Computed values

formula & space group & theory & result & experiment \\
\hline
zinc arsenide & P4₂/nmc, tetragonal & GGA-PBE & lattice parameter a 8.436 Å & a = 8.32, c = 11.76 Å (Zn3P2 type) \\
tin(IV) fluoride & I4/mmm, tetragonal & r2SCAN0 & calculated Eg^dir 7.41 eV & - \\